First-principles data

Compound, Space group, Case, Theory, Remark, Result
BeOsGe, I4mm, -, PBEsol, -, "lowest zone-center optical phonon frequency (negative if imaginary) 179.3 cm-1; mean high-frequency relative permittivity 18.05; κ_l,avg (300 K) 27.67 W/mK; basal-plane (⊥ c) lattice thermal conductivity at T = 300 K 29.20 W/mK; c-axis phonon thermal conductivity κ_ph at T = 300 K 24.61 W/mK; average κ_L at 300 K (isotopically pure) 31.43 W/mK"
Ag₂NiSn, P4/mmm, -, PBEsol, -, lowest zone-center optical phonon frequency (negative if imaginary) 74.36 cm-1
B2 CoAl, Pm3̄m, applied [110]–[001] shear of +2.4%, MEAM (force field), -, lowest zone-center optical phonon frequency (negative if imaginary) 280.5 cm-1
PtS, P42/mmc, -2.4% biaxial strain in the (110) plane, HSE06, -, lowest zone-center optical phonon frequency (negative if imaginary) 112.2 cm-1
CuZr2As3, P-4m2, -, HSE06, -, lowest zone-center optical phonon frequency (negative if imaginary) 69.95 cm-1
In₃Ga₃P₄Sb₂, P3m1, -, PBEsol, -, lowest zone-center optical phonon frequency (negative if imaginary) 25.55 cm-1
Ni₆SiSb, P4/mmm, -, HSE06, -, lowest zone-center optical phonon frequency (negative if imaginary) 118.6 cm-1
TiW₃, P4/mmm, -, r2SCAN, -, lowest zone-center optical phonon frequency (negative if imaginary) 142.5 cm-1
Cs₂Li₂SSe, P4mm, -, PET-OMat-S (machine-learned potential), -, "lowest zone-center optical phonon frequency (negative if imaginary) 53.83 cm-1; κ_l,avg (300 K) 0.883 W/mK; basal-plane (⊥ c) lattice thermal conductivity at T = 300 K 1.102 W/mK; c-axis phonon thermal conductivity κ_ph at T = 300 K 0.444 W/mK; average κ_L at 300 K (isotopically pure) 0.886 W/mK"
KRb2Cu3P2, R-3m, -, r2SCAN, -, lowest zone-center optical phonon frequency (negative if imaginary) 55.55 cm-1
Ni₂InSb, P6̄m2, -, HSE06, -, lowest zone-center optical phonon frequency (negative if imaginary) 129.6 cm-1
As2TlO4F, C2/m, -, r2SCAN, doubtful: it relaxed to a cell whose proportions differ from the given one's by over 8%, lowest zone-center optical phonon frequency (negative if imaginary) -93.05 cm-1; mean high-frequency relative permittivity 6.677; zero-frequency electronic refractive index (directional average) 2.584
KLiTe, P63/mmc, -, PBEsol, -, lowest zone-center optical phonon frequency (negative if imaginary) 54.05 cm-1; mean high-frequency relative permittivity 4.498; mean coefficient of linear thermal expansion at T = 300 K 24.36 ppm/K; CTE perpendicular to c at 300 K 21.56 ppm/K; linear thermal expansion coefficient parallel to the c axis at 300 K 29.97 ppm/K; Grüneisen coefficient at a temperature of 300 K 1.022
Zr2InN, R3m, -, MACE-MPA-0 (machine-learned potential), -, lowest zone-center optical phonon frequency (negative if imaginary) 79.19 cm-1
CuCd2InSe4, Cm, -, LDA, -, lowest zone-center optical phonon frequency (negative if imaginary) 36.32 cm-1
HP1-SiS₂, -, at 8 GPa, PET-OMAD-S+D3(BJ) (machine-learned potential), -, lowest zone-center optical phonon frequency (negative if imaginary) 98.23 cm-1